Within r²SCAN, the Ru (101̄3) GB with C interstitials at sites 1 and 2 is found to have a volume expansion per unit boundary area of 0.509 angstrom and a resistance-area product of 0.766 fΩ m².